Relaxed structures from a DFT study of C2H5 adsorbed on Ru(0001) precovered with 2.5 acac per nm²

They can include metastable forms and reference structures, such as a clean host or a free molecule. Learned potentials proposed many of the starting structures, and made any amorphous part.

A slab (C22H33O8Ru100), relaxed in rev-vdW-DF2 with the first 50 atoms held:
163
Lattice="13.5531 0 0 -6.7765 11.7373 0 0 0 25" pbc="T T F"
Ru 0 1.565 6
Ru 2.711 1.565 6
Ru 5.421 1.565 6
Ru 8.132 1.565 6
Ru 10.842 1.565 6
Ru -1.355 3.912 6
Ru 1.355 3.912 6
Ru 4.066 3.912 6
Ru 6.777 3.912 6
Ru 9.487 3.912 6
Ru -2.711 6.26 6
Ru 0 6.26 6
Ru 2.711 6.26 6
Ru 5.421 6.26 6
Ru 8.132 6.26 6
Ru -4.066 8.607 6
Ru -1.355 8.607 6
Ru 1.355 8.607 6
Ru 4.066 8.607 6
Ru 6.776 8.607 6
Ru -5.421 10.955 6
Ru -2.711 10.955 6
Ru 0 10.955 6
Ru 2.711 10.955 6
Ru 5.421 10.955 6
Ru 1.355 0.782 8.138
Ru 4.066 0.782 8.138
Ru 6.777 0.782 8.138
Ru 9.487 0.782 8.138
Ru 12.198 0.782 8.138
Ru 0 3.13 8.138
Ru 2.711 3.13 8.138
Ru 5.421 3.13 8.138
Ru 8.132 3.13 8.138
Ru 10.843 3.13 8.138
Ru -1.355 5.477 8.138
Ru 1.355 5.477 8.138
Ru 4.066 5.477 8.138
Ru 6.777 5.477 8.138
Ru 9.487 5.477 8.138
Ru -2.711 7.825 8.138
Ru 0 7.825 8.138
Ru 2.711 7.825 8.138
Ru 5.421 7.825 8.138
Ru 8.132 7.825 8.138
Ru -4.066 10.172 8.138
Ru -1.355 10.172 8.138
Ru 1.355 10.172 8.138
Ru 4.066 10.172 8.138
Ru 6.777 10.172 8.138
Ru -4.071 8.605 10.249
Ru 0.004 10.953 10.241
Ru 0.009 1.555 10.293
Ru 2.712 1.559 10.276
Ru 5.408 1.569 10.255
Ru 8.155 1.561 10.255
Ru 10.857 1.57 10.28
Ru -1.353 3.912 10.3
Ru 1.358 3.913 10.283
Ru 4.071 3.919 10.281
Ru 6.773 3.909 10.252
Ru 9.506 3.91 10.262
Ru -2.709 6.274 10.282
Ru 0.008 6.251 10.279
Ru 2.707 6.254 10.285
Ru 5.42 6.261 10.287
Ru 8.132 6.279 10.26
Ru -1.372 8.601 10.273
Ru 1.368 8.612 10.278
Ru 4.07 8.602 10.277
Ru 6.769 8.609 10.271
Ru 5.422 10.95 10.292
Ru -5.42 10.953 10.29
Ru -2.714 10.954 10.289
Ru 2.71 10.952 10.291
Ru 6.798 0.795 12.291
Ru 9.483 0.793 12.306
Ru 12.183 0.779 12.344
Ru 2.729 3.116 12.326
Ru 8.134 3.131 12.291
Ru -1.384 5.516 12.338
Ru 6.811 5.492 12.317
Ru 9.445 5.487 12.298
Ru 0.028 7.825 12.301
Ru 2.701 7.839 12.312
Ru 5.454 7.798 12.317
Ru 8.127 7.817 12.303
Ru -4.022 10.107 12.348
Ru -1.321 10.159 12.324
Ru 1.396 0.747 12.359
Ru 4.136 0.762 12.385
Ru -0.013 3.127 12.359
Ru 5.444 3.111 12.352
Ru 10.807 3.131 12.372
Ru 1.353 5.501 12.403
Ru 4.073 5.507 12.364
Ru -2.69 7.768 12.395
Ru 4.026 10.134 12.394
Ru 6.791 10.123 12.417
Ru 1.3 10.184 12.384
O 8.068 4.698 13.965
H -0.268 2.52 14.143
O -0.17 10.494 14.096
H 3.31 10.188 14.198
C 6.545 0.155 14.27
O 2.549 3.28 14.347
H -1.648 5.791 14.257
C -2.116 6.851 14.275
H -3.533 10.041 14.348
O 1.401 0.456 14.431
C 5.09 0.613 14.438
O 12.094 0.555 14.416
O 10.514 3.185 14.448
C 1.46 4.018 14.394
O 5.415 2.988 14.456
O 3.916 5.801 14.49
C 5.415 10.988 14.513
C 1.541 5.459 14.613
C 6.676 10.293 14.615
C -5.581 10.906 14.564
H -0.237 7.941 14.697
C 0.203 3.315 14.835
H -3.072 6.634 14.786
C 4.931 1.945 14.994
C 2.794 6.053 15.02
H 6.635 9.283 15.027
C 4.189 10.246 14.956
H -2.243 11.607 15.029
H 8.551 0.304 15.054
H 0.667 5.886 15.108
C -4.418 10.079 15.056
H -0.589 3.997 15.158
C -1.215 7.703 15.17
C 7.529 0.611 15.331
C 8.073 4.775 15.283
H -4.695 9.042 15.287
H 4.401 9.227 15.292
H 7.523 1.705 15.439
H 7.057 6.633 15.417
H -1.675 8.678 15.383
H 0.483 2.61 15.639
C 10.108 3.316 15.64
H 6.009 5.223 15.569
H 3.695 10.83 15.753
C 6.992 5.624 15.865
H 2.184 7.916 15.877
H -3.999 10.575 15.95
C 9.004 4.112 16.063
H -0.999 7.205 16.136
H 3.23 1.639 16.227
C 2.759 7.021 16.175
H 7.279 0.149 16.308
H 11.474 1.782 16.257
C 4.229 2.094 16.313
H 3.778 7.32 16.451
H 4.126 3.152 16.581
C 10.884 2.585 16.716
H 7.063 5.693 16.958
H 2.247 6.581 17.044
H 4.787 1.55 17.093
H 8.865 4.191 17.143
H 11.57 3.282 17.227
H 10.208 2.175 17.48

A slab (C22H33O8Ru100), relaxed in rev-vdW-DF2 with the first 50 atoms held:
163
Lattice="13.5531 0 0 -6.7765 11.7373 0 0 0 25" pbc="T T F"
Ru 0 1.565 6
Ru 2.711 1.565 6
Ru 5.421 1.565 6
Ru 8.132 1.565 6
Ru 10.842 1.565 6
Ru -1.355 3.912 6
Ru 1.355 3.912 6
Ru 4.066 3.912 6
Ru 6.777 3.912 6
Ru 9.487 3.912 6
Ru -2.711 6.26 6
Ru 0 6.26 6
Ru 2.711 6.26 6
Ru 5.421 6.26 6
Ru 8.132 6.26 6
Ru -4.066 8.607 6
Ru -1.355 8.607 6
Ru 1.355 8.607 6
Ru 4.066 8.607 6
Ru 6.776 8.607 6
Ru -5.421 10.955 6
Ru -2.711 10.955 6
Ru 0 10.955 6
Ru 2.711 10.955 6
Ru 5.421 10.955 6
Ru 1.355 0.782 8.138
Ru 4.066 0.782 8.138
Ru 6.777 0.782 8.138
Ru 9.487 0.782 8.138
Ru 12.198 0.782 8.138
Ru 0 3.13 8.138
Ru 2.711 3.13 8.138
Ru 5.421 3.13 8.138
Ru 8.132 3.13 8.138
Ru 10.843 3.13 8.138
Ru -1.355 5.477 8.138
Ru 1.355 5.477 8.138
Ru 4.066 5.477 8.138
Ru 6.777 5.477 8.138
Ru 9.487 5.477 8.138
Ru -2.711 7.825 8.138
Ru 0 7.825 8.138
Ru 2.711 7.825 8.138
Ru 5.421 7.825 8.138
Ru 8.132 7.825 8.138
Ru -4.066 10.172 8.138
Ru -1.355 10.172 8.138
Ru 1.355 10.172 8.138
Ru 4.066 10.172 8.138
Ru 6.777 10.172 8.138
Ru -5.431 10.957 10.248
Ru -0.004 1.58 10.269
Ru 2.714 1.557 10.272
Ru 5.413 1.569 10.286
Ru 8.135 1.564 10.287
Ru 10.831 1.567 10.274
Ru -1.353 3.913 10.287
Ru 1.361 3.906 10.282
Ru 4.065 3.904 10.271
Ru 6.784 3.91 10.289
Ru 9.493 3.913 10.289
Ru -2.711 6.26 10.289
Ru 0 6.266 10.28
Ru 2.712 6.26 10.268
Ru 5.41 6.254 10.257
Ru 8.146 6.258 10.267
Ru -4.074 8.624 10.281
Ru -1.337 8.599 10.283
Ru 1.35 8.598 10.284
Ru 4.07 8.612 10.289
Ru 6.78 8.621 10.259
Ru 0.008 10.948 10.284
Ru 2.712 10.95 10.279
Ru -2.722 10.964 10.273
Ru 5.411 10.951 10.266
Ru 12.217 0.749 12.304
Ru 1.309 0.755 12.325
Ru -0.003 3.105 12.306
Ru 8.145 3.131 12.341
Ru 5.426 3.161 12.341
Ru -1.369 5.476 12.34
Ru 1.362 5.479 12.334
Ru 4.053 5.487 12.296
Ru 6.766 5.502 12.297
Ru 5.454 7.826 12.328
Ru 8.095 7.848 12.314
Ru -2.728 7.853 12.319
Ru -1.366 10.179 12.325
Ru 1.354 10.167 12.312
Ru 4.106 10.176 12.323
Ru 6.773 10.203 12.317
Ru 6.775 0.75 12.355
Ru 9.508 0.738 12.416
Ru 4.05 0.802 12.365
Ru 2.693 3.136 12.43
Ru 10.876 3.112 12.363
Ru 9.472 5.496 12.365
Ru 2.752 7.836 12.367
Ru -4.029 10.131 12.369
Ru 0.013 7.842 12.468
O 6.771 7.101 13.98
C -2.902 9.461 14.085
H 6.152 0.96 14.19
H -2.696 8.321 14.189
H -1.848 9.915 14.229
H -1.549 5.05 14.307
O 3.871 1.097 14.405
C 8.313 1.619 14.438
C 2.843 1.945 14.442
O 8.233 2.928 14.38
O 5.388 3.595 14.433
O 9.223 5.583 14.422
O 1.169 5.696 14.365
C 0.131 6.535 14.399
H 1.214 0.452 14.496
O 11.107 2.795 14.492
O 2.709 8.108 14.497
C 9.587 0.939 14.635
C 3.01 3.381 14.603
C 0.328 7.965 14.666
C 7.064 0.895 14.881
C 4.284 3.961 14.941
C -1.129 5.895 14.938
C 1.569 1.373 15.029
C 10.773 1.677 14.993
H 2.152 3.901 15.037
H 0.755 2.108 15.051
H -1.937 6.604 15.15
C 1.635 8.403 15.097
H 0.461 11.586 15.149
H 2.735 11.694 15.107
H -0.503 8.441 15.197
C 6.907 7.313 15.279
H 6.174 9.303 15.337
H -4.653 9.405 15.391
C -3.631 9.807 15.395
H -3.669 10.898 15.506
H 12.238 0.248 15.588
C 8.831 5.712 15.614
H 4.932 8.083 15.598
H 6.637 1.458 15.731
H 3.685 5.872 15.671
C 5.977 8.337 15.843
H -0.853 5.347 15.859
C 11.675 1.083 16.045
C 4.306 5.022 16.006
H 1.786 1.03 16.06
C 7.819 6.622 16.052
H 10.368 4.349 16.246
H 5.334 5.352 16.193
H -3.101 9.389 16.273
H 12.391 1.834 16.398
C 1.758 9.162 16.393
H 2.692 9.74 16.416
H 0.894 9.822 16.558
C 9.501 4.863 16.671
H 11.099 0.675 16.889
H 3.852 4.642 16.936
H 6.099 8.456 16.928
H 8.785 4.102 17.022
H 7.756 6.783 17.13
H 1.777 8.44 17.228
H 9.797 5.469 17.541

A slab (C22H33O8Ru100), relaxed in rev-vdW-DF2 with the first 50 atoms held:
163
Lattice="13.5531 0 0 -6.7765 11.7373 0 0 0 25" pbc="T T F"
Ru 0 1.565 6
Ru 2.711 1.565 6
Ru 5.421 1.565 6
Ru 8.132 1.565 6
Ru 10.842 1.565 6
Ru -1.355 3.912 6
Ru 1.355 3.912 6
Ru 4.066 3.912 6
Ru 6.777 3.912 6
Ru 9.487 3.912 6
Ru -2.711 6.26 6
Ru 0 6.26 6
Ru 2.711 6.26 6
Ru 5.421 6.26 6
Ru 8.132 6.26 6
Ru -4.066 8.607 6
Ru -1.355 8.607 6
Ru 1.355 8.607 6
Ru 4.066 8.607 6
Ru 6.776 8.607 6
Ru -5.421 10.955 6
Ru -2.711 10.955 6
Ru 0 10.955 6
Ru 2.711 10.955 6
Ru 5.421 10.955 6
Ru 1.355 0.782 8.138
Ru 4.066 0.782 8.138
Ru 6.777 0.782 8.138
Ru 9.487 0.782 8.138
Ru 12.198 0.782 8.138
Ru 0 3.13 8.138
Ru 2.711 3.13 8.138
Ru 5.421 3.13 8.138
Ru 8.132 3.13 8.138
Ru 10.843 3.13 8.138
Ru -1.355 5.477 8.138
Ru 1.355 5.477 8.138
Ru 4.066 5.477 8.138
Ru 6.777 5.477 8.138
Ru 9.487 5.477 8.138
Ru -2.711 7.825 8.138
Ru 0 7.825 8.138
Ru 2.711 7.825 8.138
Ru 5.421 7.825 8.138
Ru 8.132 7.825 8.138
Ru -4.066 10.172 8.138
Ru -1.355 10.172 8.138
Ru 1.355 10.172 8.138
Ru 4.066 10.172 8.138
Ru 6.777 10.172 8.138
Ru 4.07 3.895 10.248
Ru -2.699 6.26 10.224
Ru 2.706 6.263 10.245
Ru 5.425 6.281 10.247
Ru 5.42 1.549 10.28
Ru 0.002 1.555 10.287
Ru 2.711 1.566 10.307
Ru 8.131 1.555 10.282
Ru 10.838 1.56 10.316
Ru -1.368 3.915 10.274
Ru 1.361 3.912 10.269
Ru 6.777 3.912 10.265
Ru 9.486 3.89 10.259
Ru 0 6.254 10.268
Ru 8.132 6.271 10.26
Ru -4.064 8.616 10.285
Ru -1.352 8.619 10.269
Ru 1.381 8.595 10.282
Ru 4.072 8.604 10.276
Ru 6.789 8.622 10.305
Ru 5.42 10.948 10.29
Ru -5.42 10.96 10.288
Ru -2.713 10.962 10.263
Ru -0.014 10.961 10.271
Ru 2.716 10.954 10.29
Ru 4.111 0.791 12.345
Ru -0.003 3.14 12.303
Ru 5.454 3.167 12.297
Ru 8.092 3.16 12.302
Ru 1.362 5.416 12.33
Ru 4.079 5.459 12.292
Ru 6.761 5.45 12.297
Ru 9.442 5.459 12.33
Ru -2.698 7.8 12.321
Ru -0.004 7.816 12.319
Ru 1.36 10.15 12.312
Ru 4.042 10.173 12.324
Ru 1.377 0.81 12.357
Ru 6.775 0.822 12.404
Ru 9.453 0.778 12.369
Ru 12.17 0.777 12.384
Ru 2.7 3.199 12.372
Ru 10.83 3.179 12.389
Ru -1.368 5.452 12.353
Ru 2.738 7.808 12.446
Ru 5.407 7.829 12.373
Ru 8.155 7.77 12.361
Ru -1.297 10.08 12.358
Ru -4.035 10.167 12.363
Ru 6.808 10.169 12.394
O 5.306 0.787 14.139
O 2.292 4.566 14.094
C -0.206 9.345 14.098
O 8.106 0.763 14.225
H 11.859 1.359 14.164
C -3.035 6.094 14.167
H 0.115 8.224 14.169
C 3.388 5.448 14.304
H -2.643 7.141 14.338
O 8.373 7.192 14.326
H 0.792 9.876 14.267
C 0.155 0.008 14.439
O 1.214 0.791 14.406
O 11.119 3.73 14.374
C -2.01 5.026 14.416
C 9.065 6.035 14.424
O 5.067 7.899 14.4
C 2.892 6.841 14.481
O -4.1 10.035 14.48
C 3.747 7.974 14.607
C 7.072 10.291 14.572
C 12.426 0.653 14.889
H 3.55 10.112 14.943
H 1.907 6.928 14.961
H 6.218 9.789 15.04
H 4.784 3.984 15.085
C -5.186 9.845 15.084
H 7.45 4.833 15.2
C 5.393 1.25 15.343
H 4.923 11.671 15.276
C 7.909 1.239 15.413
H 3.421 2.079 15.427
H 9.084 4.125 15.416
H -0.095 4.65 15.36
C 4.352 4.957 15.361
C 8.505 5.054 15.422
H -1.948 8.97 15.357
C 3.317 9.155 15.447
C -1 9.523 15.402
C -0.982 5.285 15.498
H 5.173 5.681 15.472
H -0.658 6.337 15.499
H 9.86 2.096 15.64
H -1.248 10.576 15.57
H 12.68 1.41 15.652
H 2.242 9.139 15.669
C 6.636 1.476 15.962
C 4.094 1.47 16.052
H 3.587 0.497 16.173
C 9.147 1.493 16.224
H 3.829 4.853 16.333
H -0.422 9.165 16.276
H 9.633 0.527 16.445
H 8.557 5.504 16.432
H 3.877 9.123 16.399
H -1.43 5.058 16.485
H 7.625 8.459 16.521
C -5.152 9.235 16.453
H -4.167 8.8 16.663
H 4.229 1.943 17.032
H 6.608 1.859 16.982
H 8.925 1.999 17.172
H -5.383 10.011 17.204

A slab (C22H33O8Ru100), relaxed in rev-vdW-DF2 with the first 50 atoms held:
163
Lattice="13.5531 0 0 -6.7765 11.7373 0 0 0 25" pbc="T T F"
Ru 0 1.565 6
Ru 2.711 1.565 6
Ru 5.421 1.565 6
Ru 8.132 1.565 6
Ru 10.842 1.565 6
Ru -1.355 3.912 6
Ru 1.355 3.912 6
Ru 4.066 3.912 6
Ru 6.777 3.912 6
Ru 9.487 3.912 6
Ru -2.711 6.26 6
Ru 0 6.26 6
Ru 2.711 6.26 6
Ru 5.421 6.26 6
Ru 8.132 6.26 6
Ru -4.066 8.607 6
Ru -1.355 8.607 6
Ru 1.355 8.607 6
Ru 4.066 8.607 6
Ru 6.776 8.607 6
Ru -5.421 10.955 6
Ru -2.711 10.955 6
Ru 0 10.955 6
Ru 2.711 10.955 6
Ru 5.421 10.955 6
Ru 1.355 0.782 8.138
Ru 4.066 0.782 8.138
Ru 6.777 0.782 8.138
Ru 9.487 0.782 8.138
Ru 12.198 0.782 8.138
Ru 0 3.13 8.138
Ru 2.711 3.13 8.138
Ru 5.421 3.13 8.138
Ru 8.132 3.13 8.138
Ru 10.843 3.13 8.138
Ru -1.355 5.477 8.138
Ru 1.355 5.477 8.138
Ru 4.066 5.477 8.138
Ru 6.777 5.477 8.138
Ru 9.487 5.477 8.138
Ru -2.711 7.825 8.138
Ru 0 7.825 8.138
Ru 2.711 7.825 8.138
Ru 5.421 7.825 8.138
Ru 8.132 7.825 8.138
Ru -4.066 10.172 8.138
Ru -1.355 10.172 8.138
Ru 1.355 10.172 8.138
Ru 4.066 10.172 8.138
Ru 6.777 10.172 8.138
Ru 5.406 1.573 10.238
Ru 6.775 3.903 10.248
Ru 8.138 1.549 10.287
Ru 0.008 1.552 10.293
Ru 2.71 1.563 10.273
Ru 10.851 1.567 10.287
Ru -1.351 3.907 10.301
Ru 1.358 3.911 10.282
Ru 4.071 3.922 10.278
Ru 9.505 3.904 10.263
Ru 0.01 6.249 10.278
Ru -2.707 6.271 10.283
Ru 2.709 6.254 10.282
Ru 5.421 6.262 10.284
Ru 8.135 6.279 10.258
Ru -4.07 8.602 10.251
Ru -1.37 8.607 10.271
Ru 1.37 8.612 10.277
Ru 4.071 8.598 10.271
Ru 6.775 8.611 10.273
Ru -5.418 10.949 10.291
Ru -2.702 10.946 10.293
Ru 0.009 10.963 10.258
Ru 2.711 10.953 10.29
Ru 5.424 10.95 10.29
Ru 1.413 0.755 12.346
Ru 4.105 0.782 12.326
Ru 9.488 0.783 12.314
Ru 2.738 3.122 12.332
Ru 5.456 3.132 12.335
Ru 8.14 3.134 12.294
Ru -1.377 5.509 12.337
Ru 6.816 5.491 12.31
Ru 9.447 5.483 12.296
Ru 0.028 7.817 12.294
Ru 2.705 7.842 12.309
Ru 5.454 7.802 12.314
Ru 8.128 7.812 12.304
Ru -1.299 10.137 12.332
Ru 6.767 0.801 12.408
Ru 12.184 0.769 12.352
Ru -0.006 3.122 12.361
Ru 10.811 3.127 12.375
Ru 1.362 5.498 12.401
Ru 4.078 5.508 12.359
Ru -2.685 7.757 12.396
Ru -4.018 10.107 12.363
Ru 4.028 10.126 12.362
Ru 6.784 10.127 12.426
Ru 1.331 10.162 12.385
O 8.076 4.704 13.969
H -0.216 2.481 14.131
H -3.404 9.952 14.238
O 0.003 10.387 14.155
C 6.829 0.019 14.338
C 5.458 0.673 14.272
H -1.65 5.763 14.253
C -2.117 6.826 14.275
H 3.469 10.224 14.344
O 1.522 0.48 14.418
O 12.187 0.521 14.43
O 2.613 3.256 14.372
C 1.513 3.976 14.41
O 5.536 3.048 14.473
O 10.531 3.179 14.451
O 3.935 5.798 14.491
C -5.428 10.925 14.541
C 1.566 5.422 14.61
C 6.835 10.296 14.63
C 5.564 10.961 14.55
H -2.048 11.636 14.565
H -0.231 7.892 14.716
C 0.254 3.269 14.835
H -3.073 6.605 14.784
C 5.221 1.937 14.974
C 2.806 6.05 15.006
H 6.82 9.285 15.041
C -4.244 10.115 15.004
C 4.366 10.191 15.041
H 8.827 0.161 15.134
H 0.683 5.836 15.102
H -0.537 3.949 15.164
C -1.213 7.663 15.181
C 8.101 4.797 15.284
H 4.594 9.142 15.257
C 7.806 0.477 15.394
H 7.148 6.686 15.414
H -1.665 8.641 15.4
H -4.52 9.114 15.358
H 7.802 1.574 15.485
H 0.525 2.549 15.628
C 10.126 3.318 15.642
H 6.051 5.317 15.58
H 2.241 7.974 15.744
H -3.728 10.681 15.799
C 7.05 5.682 15.868
H 3.978 10.696 15.944
H 3.496 1.638 16.144
C 9.028 4.125 16.064
C 2.748 7.065 16.118
H -1.009 7.157 16.146
H 11.452 1.752 16.259
C 4.554 1.909 16.314
H 7.544 0.032 16.375
H 3.762 7.33 16.441
C 10.901 2.583 16.717
H 4.587 2.901 16.78
H 5.005 1.149 16.971
H 7.131 5.757 16.961
H 2.162 6.692 16.972
H 8.899 4.217 17.143
H 11.626 3.266 17.192
H 10.233 2.214 17.509
